Relaxed structures from a DFT study of Ga on Hf's site near the interface of amorphous HfO2 on amorphous InGa3Zn2O8

They can include metastable forms and reference structures, such as a clean host or a free molecule. Learned potentials proposed many of the starting structures, and made any amorphous part.

A periodic cell (Ga61Hf79In20O320Zn40, charge -1), relaxed in HSE06:
520
Lattice="11 11 0 -11 11 0 0 0 25.96" pbc="T T T"
O -4.771 8.433 0.043
Ga 0.873 4.882 0.147
Ga 0.843 15.847 0.162
O 0.638 1.355 0.399
O 0.632 12.346 0.424
Ga -9.22 9.368 0.56
Ga 1.796 9.393 0.569
O 4.493 5.753 0.721
O -6.73 10.997 0.67
O 4.291 10.991 0.672
O 4.491 16.773 0.766
O -0.724 5.879 0.924
O 0.446 8.15 0.858
O -7.589 8.472 0.923
O 3.42 8.466 0.906
O -0.754 16.85 0.932
O 0.461 19.103 0.854
Zn -6.24 12.898 0.977
Zn 4.754 12.894 0.997
In -1.239 2.452 1.118
In -1.25 13.435 1.111
O -3.277 9.97 1.308
O 7.707 9.963 1.273
O 1.815 5.53 1.647
O -3.829 5.865 1.726
Zn 7.292 11.848 1.68
Zn -3.707 11.857 1.698
O 1.799 16.516 1.652
O -3.827 16.855 1.674
Zn -3.94 7.98 1.792
Zn 7.063 7.973 1.752
In -1.212 9.798 1.836
In 9.772 9.809 1.819
O -9.964 10.381 1.954
O 1.052 10.387 1.976
Zn -5.312 15.587 2.041
Ga -6.518 9.777 2.093
Ga 4.495 9.78 2.094
Ga -9.595 12.295 2.144
O -4.793 13.626 2.135
Zn 5.68 15.585 2.067
Ga 0.497 6.787 2.249
Ga 1.403 12.3 2.166
O -7.849 13.036 2.186
O 3.15 13.034 2.204
O 6.207 13.629 2.152
Ga 0.493 17.777 2.255
O -2.008 18.786 2.345
O 0.588 3.026 2.411
In 3.458 6.769 2.438
O -2.006 7.781 2.374
O 0.585 14.032 2.418
Ga -2.116 5.637 2.549
O -1.653 11.856 2.479
O 9.343 11.857 2.48
O -2.103 14.734 2.546
Ga -2.121 16.622 2.513
In 3.448 17.767 2.458
O -2.089 3.748 2.56
Zn 2.601 3.854 2.687
Zn 2.594 14.854 2.699
O -5.797 8.085 2.869
O 5.209 8.079 2.851
O -5.229 11.054 2.979
O 5.78 11.054 2.978
O 1.717 7.853 3.132
O 1.706 18.847 3.147
O 4.217 4.913 3.355
O 4.206 15.906 3.376
O -0.407 5.802 3.538
O -7.667 10.174 3.48
O 3.351 10.169 3.49
O -0.426 16.804 3.541
Zn -3.467 13.899 3.602
Zn 7.538 13.901 3.605
Ga -9.5 9.657 3.725
Ga 1.519 9.653 3.737
Zn -6.952 12.018 3.7
Zn 4.056 12.017 3.715
Ga 0.144 4.075 3.892
Ga 0.138 15.081 3.898
O -0.714 9.639 3.985
O -0.716 20.634 3.971
O -9.835 11.755 4.085
O 1.169 11.758 4.103
O -2.802 6.046 4.329
O -2.835 17.044 4.282
In -1.967 7.966 4.512
Ga -4.262 10.65 4.465
Ga 6.744 10.646 4.463
In -0.917 11.787 4.51
In 10.08 11.787 4.499
In -1.969 18.951 4.482
O 1.884 4.28 4.559
O 1.871 15.293 4.575
Ga -5.568 7.872 4.716
Ga 5.43 7.871 4.702
O -3.921 8.885 4.689
O 7.078 8.88 4.684
O 3.464 6.894 4.875
O 3.473 17.902 4.878
O -0.762 2.963 5.041
O -2.973 11.942 4.954
O 8.025 11.945 4.952
O -0.772 13.964 5.04
Ga 3.454 5.049 5.146
O -4.396 14.557 5.1
O 6.612 14.567 5.106
Ga 3.445 16.055 5.159
O -7.316 12.963 5.278
O 3.685 12.967 5.289
Ga -3.781 5.192 5.579
O 1.603 9.286 5.585
Ga -3.789 16.189 5.551
O 1.597 20.302 5.578
O -5.1 6.44 5.728
O 5.889 6.433 5.709
O -5.138 11.24 5.971
O 5.857 11.236 5.964
In -9.1 12.257 6.013
In 1.904 12.26 6.03
Ga 2.749 8.009 6.125
Ga 2.75 19.031 6.111
Zn -5.931 13.895 6.178
Zn 5.068 13.915 6.178
O -6.439 8.693 6.335
O 4.559 8.685 6.326
O -1.284 18.894 6.439
O -1.277 7.899 6.464
O -0.206 0.325 6.555
O -0.195 11.325 6.57
Zn 0.01 9.319 6.692
Zn -0.006 20.32 6.669
Ga -0.565 3.394 6.809
O 4.065 4.523 6.822
Ga -3.55 12.09 6.767
Ga 7.442 12.092 6.759
Ga -0.57 14.395 6.807
O 4.069 15.541 6.83
Ga -6.269 10.379 7.102
Ga 4.727 10.37 7.091
O 1.042 2.634 7.317
O -0.463 5.139 7.293
O -3.054 5.174 7.299
O 1.041 13.648 7.318
O -0.472 16.144 7.279
O -3.059 16.177 7.267
Zn -5.356 7.237 7.423
Zn 5.647 7.231 7.405
O -7.982 11.006 7.373
O 3.019 11.002 7.386
O -1.914 2.326 7.594
Ga -1.879 6.605 7.625
O -4.674 13.308 7.582
O -1.912 13.318 7.592
O 6.324 13.312 7.575
Ga -1.886 17.607 7.609
O 2.035 7.415 7.705
O 2.037 18.425 7.686
O -2.691 10.76 7.798
O 8.3 10.758 7.787
O -3.6 7.642 8.224
O 7.4 7.637 8.211
Ga -1.079 11.637 8.214
Ga 9.908 11.641 8.196
Zn 0.916 5.888 8.288
Zn 0.916 16.894 8.255
O -5.22 10.386 8.591
O 5.777 10.37 8.58
In -3.322 3.593 8.716
O 0.406 9.806 8.666
In -3.317 14.604 8.69
O 0.394 20.809 8.651
Ga 4.2 4.662 8.753
Ga -3.556 9.408 8.847
Ga 7.439 9.4 8.837
Ga 4.198 15.674 8.766
O -6.459 6.668 8.906
O 4.533 6.657 8.873
Ga -8.812 10.339 8.882
Ga 2.195 10.349 8.907
Zn 1.779 2.659 9.019
Zn 1.753 13.662 9.028
O -7.229 13.864 9.142
O 3.758 13.877 9.124
O -0.809 6.885 9.218
Zn -5.498 12.516 9.193
Zn 5.497 12.499 9.158
O -0.809 17.9 9.2
Ga 2.843 7.383 9.44
Ga 2.837 18.395 9.418
O -7.55 9.179 9.547
O -5.006 15.634 9.524
O 5.994 15.632 9.535
O 2.37 5.451 9.594
O 3.443 9.172 9.573
O 2.359 16.468 9.566
Ga -0.278 8.695 10.021
O -9.043 11.773 9.963
O 1.956 11.789 9.978
O -1.065 11.985 10.049
O 9.904 11.98 10.032
Ga -0.288 19.69 10.001
O -2.056 9.331 10.119
O 8.929 9.323 10.12
O 7.173 13.035 10.115
O -3.817 13.068 10.127
In -4.662 6.62 10.183
In 6.318 6.618 10.168
O -2.143 15.169 10.43
O -2.195 4.151 10.505
O -4.579 8.821 10.47
O 6.402 8.803 10.459
O 1.336 7.822 10.595
O 1.339 18.836 10.574
O 1.107 3.143 10.75
Ga -1.462 5.852 10.685
Ga -6.145 9.857 10.661
Ga 4.855 9.869 10.659
O 4.819 11.683 10.725
Ga -1.443 16.86 10.67
O -6.162 11.672 10.766
O 1.124 14.17 10.764
Ga -2.667 11.945 11.012
Ga 8.303 11.89 11.003
Zn -10.509 11.45 11.129
In 3.367 13.046 11.15
O -2.86 17.852 11.148
O -2.846 6.874 11.164
Zn 0.521 11.474 11.186
In -7.665 12.977 11.179
Ga 1.839 4.797 11.406
Ga 1.849 15.848 11.389
Zn -3.659 14.492 11.627
O 3.526 3.986 11.694
O -0.038 5.309 11.676
Ga -3.053 8.825 11.664
Ga 7.922 8.791 11.664
Zn 7.231 14.393 11.68
O 3.535 15.068 11.657
O -0.022 16.345 11.686
O 5.076 6.618 11.839
O 0.1 9.604 11.836
O 0.095 20.6 11.82
O -5.754 6.557 11.934
In -0.709 3.107 12.031
In -0.624 14.117 12.104
O -3.316 10.711 12.203
O 7.635 10.656 12.184
O -6.516 9.285 12.349
O 4.51 9.371 12.376
Ga 4.748 5.001 12.518
Ga 1.146 8.028 12.487
O 8.417 13.021 12.507
O -2.526 13.091 12.505
Ga 1.161 19.053 12.467
Ga 4.795 15.962 12.586
O 0.065 1.274 12.839
O 2.086 6.291 12.793
O 2.112 17.352 12.79
O -8.113 11.96 12.926
O 2.961 12.06 12.908
O 0.155 12.289 12.926
O -4.752 15.087 13.007
Zn 5.661 8.019 13.133
O 6.015 14.699 13.078
Zn -5.28 8.022 13.188
O 1.247 3.723 13.327
O 7.57 8.209 13.347
O 1.29 14.778 13.329
O -0.4 7.407 13.397
O -3.384 8.278 13.353
O -0.391 18.438 13.393
Zn -0.589 10.418 13.463
Zn -0.575 21.405 13.454
Zn -7.507 10.203 13.615
Zn 3.446 10.267 13.589
O -1.374 4.191 13.752
Hf 0.179 5.496 13.845
O -1.277 15.219 13.806
Hf 0.262 16.553 13.869
O 2.16 8.59 14.021
O 2.122 19.628 14.034
Hf 1.651 1.977 14.093
Hf 7.418 11.747 14.097
Hf -3.531 11.795 14.109
Hf 1.821 13.079 14.139
O 4.249 5.162 14.343
O 4.316 16.279 14.367
Zn -2.048 7.54 14.517
Zn -2.02 18.528 14.47
Hf 3.135 6.85 14.667
O -2.077 10.659 14.736
O 8.939 10.653 14.688
Hf 3.203 17.928 14.676
O -5.193 13.025 14.758
O 4.936 7.756 14.909
O -6.082 7.982 14.951
O 5.75 12.75 15.016
O 0.391 10.506 15.121
O -10.521 10.673 15.088
Hf -5.304 14.995 15.089
O 6.256 10.358 15.248
Hf 5.324 14.714 15.221
O 1.599 5.637 15.314
O -4.861 10.611 15.269
O -2.374 13.111 15.337
O 8.511 13.082 15.311
O 1.682 16.711 15.336
O 3.147 10.767 15.425
O 3.206 13.938 15.417
O -7.71 10.612 15.5
O -7.881 13.501 15.487
O -3.947 4.839 15.589
O -1.018 5.903 15.576
O -3.689 16.002 15.648
O -0.874 16.921 15.627
Hf -2.104 4.103 15.719
O 0.536 2.062 15.771
O 0.757 12.912 15.841
Hf -1.849 15.094 15.803
O -3.058 7.872 16.127
Hf -9.4 9.411 16.137
Hf -0.948 11.779 16.109
Hf 9.963 11.819 16.084
Hf -6.374 11.967 16.113
O -2.896 18.782 16.136
Hf 1.617 9.401 16.169
Hf 6.239 8.568 16.318
Hf -4.842 8.834 16.425
Hf 4.822 11.417 16.391
O 2.697 7.597 16.57
O 2.736 18.651 16.589
O -0.018 8.035 16.737
O 0.039 19.088 16.746
O -0.071 4.054 17.005
Hf 0.607 6.109 17.028
O 0.035 15.006 16.976
O -5.585 14.905 17.087
Hf 0.718 17.174 17.071
Hf 1.834 2.951 17.151
Hf 1.997 13.997 17.165
O 5.378 14.829 17.22
O 4.747 9.545 17.36
O -5.537 7.159 17.54
O -0.969 10.327 17.524
O 9.963 10.359 17.504
O 5.539 7.037 17.57
O -5.048 12.163 17.623
O -2.582 4.295 17.69
Hf -1.888 8.431 17.729
O -2.483 15.176 17.733
O -1.442 1.843 17.842
Hf -4.248 5.545 17.843
O 3.604 12.675 17.754
Hf -1.85 19.423 17.787
O -3.544 9.626 17.919
O -6.079 9.692 17.912
O -8.843 10.062 17.879
O 2.133 10.106 17.896
O -7.506 12.825 17.874
O -1.314 12.758 17.898
Hf -4.1 16.482 17.868
O 2.14 4.81 17.969
O 7.364 9.377 17.971
O 6.081 11.859 17.96
O 2.211 15.843 18.016
Hf 3.707 7.992 18.387
Hf -7.324 8.062 18.437
O 1.059 1.729 18.562
O -2.792 6.814 18.688
O 1.234 12.922 18.678
O -2.731 17.733 18.71
Hf -5.737 13.761 18.831
Hf -0.975 3.652 18.856
O -0.248 5.759 18.893
Hf -0.825 14.57 18.89
O -0.211 16.694 18.884
O 1.707 7.513 19.01
Hf 5.341 13.659 18.952
O 1.664 18.488 18.994
Ga 6.717 10.647 19.204
Hf -4.621 10.875 19.211
Hf 10.121 11.457 19.213
Hf -0.965 11.315 19.294
Hf -8.337 11.454 19.313
Hf 2.682 11.535 19.337
O -0.884 8.425 19.547
O -4.817 15.607 19.509
O 6.065 15.802 19.512
O 3.849 6.315 19.598
O -0.848 19.336 19.565
O 3.84 17.467 19.692
O -4.096 13.019 19.813
Hf 1.779 5.604 19.889
O 7.015 13.267 19.912
Hf 1.802 16.607 19.934
O 3.474 9.368 19.98
O -6.392 11.906 19.989
O -7.749 9.401 20.096
O -10.218 10.733 20.143
O 0.797 10.739 20.14
O -2.688 10.762 20.12
O 8.448 10.758 20.059
O 4.524 12.05 20.11
O 0.744 3.89 20.291
O -2.115 4.543 20.267
O -2.06 15.438 20.286
O -1.099 2.084 20.439
Hf -1.569 6.504 20.435
O -1.074 13.003 20.433
O -6.83 14.417 20.439
O 4.145 14.471 20.436
O 0.742 14.91 20.39
Hf 0.944 8.738 20.476
Hf -1.518 17.433 20.452
Hf 0.96 19.739 20.519
O 6.22 9.773 20.816
O -4.895 9.723 20.935
O -8.653 12.573 21.133
Hf 4.71 5.303 21.194
O 2.332 12.537 21.24
Hf -3.457 14.296 21.228
Hf 4.742 16.324 21.183
O 0.39 6.791 21.266
O 0.414 17.75 21.28
O -2.892 18.674 21.33
O -2.942 7.69 21.362
Hf 7.634 14.355 21.372
Hf 0.565 2.309 21.526
Hf 0.565 13.275 21.549
O 2.651 5.619 21.726
Hf 4.465 9.094 21.787
Hf -2.952 9.634 21.825
Hf 8.152 9.627 21.776
O 2.665 16.608 21.762
O 5.289 7.191 21.942
Hf -6.656 9.032 21.881
O -0.783 9.508 21.915
O -0.694 20.463 21.931
O -4.395 4.955 22.049
O -5.728 7.197 22.045
Hf -6.814 12.992 22.006
Hf 4.214 13.004 21.995
O -4.389 15.928 22.006
O 2.306 8.468 22.057
O 2.267 19.428 22.155
O -1.906 5.692 22.507
O -6.774 10.957 22.539
O 4.31 10.965 22.546
O -4.807 13.162 22.506
O -1.891 16.711 22.519
O 6.225 13.212 22.581
O -2.328 13.8 22.871
O -6.798 14.969 22.895
O 4.219 14.983 22.916
Hf -3.787 17.707 22.93
O -2.255 2.778 22.983
Hf -3.793 6.701 22.979
Hf 1.649 6.822 23.04
O 0.498 3.48 23.133
Hf 1.623 17.753 23.082
O 0.428 0.945 23.239
O 0.5 14.45 23.156
O 0.388 11.941 23.274
O 7.077 8.773 23.386
O -3.886 8.746 23.491
O 8.693 10.713 23.481
O -2.379 10.773 23.493
Hf -0.387 10.167 23.722
Hf -0.311 21.148 23.743
Hf -1.32 15.303 23.807
Hf -1.317 4.356 23.863
O 0.348 8.244 23.951
O -6.77 8.926 24.035
O 4.24 8.91 23.989
O -7.84 12.71 24.029
O 0.342 19.201 23.986
O 3.177 12.691 24.058
O 5.76 5.99 24.448
O 3.079 6.362 24.396
Hf -3.907 13.229 24.386
Hf 7.095 13.246 24.445
O 3.076 17.358 24.437
O 0.31 5.821 24.485
O -5.23 5.988 24.506
O 0.273 16.784 24.5
Hf 3.946 10.846 24.56
Hf -7.083 10.862 24.569
Hf 1.268 2.182 24.673
O -4.935 11.337 24.713
O 6.112 11.326 24.739
Hf 1.288 13.147 24.696
O -2.617 17.806 24.747
Hf 4.131 4.499 24.774
O -2.569 6.731 24.763
Hf 4.125 15.491 24.779
O -2.982 4.013 25.014
O -9.099 10.31 24.967
O 1.941 10.332 24.985
O -2.983 14.994 24.968
Hf 7.497 9.916 25.098
Hf -3.526 9.954 25.147
Hf 4.597 7.475 25.34
Hf -0.804 7.382 25.372
Hf -6.4 7.465 25.378
O -5.582 14.031 25.399
O 5.411 14.04 25.443
Hf -0.828 18.361 25.387
O -0.319 3.517 25.542
O 2.329 3.831 25.468
O -1.417 9.435 25.478
O -0.346 14.486 25.53
O 2.315 14.819 25.477
O -1.384 20.44 25.5
Zn -3.775 5.545 25.817
Zn -3.777 16.543 25.759
O -2.799 12.359 25.897
O 8.239 12.383 25.924
O 6.245 8.41 25.951
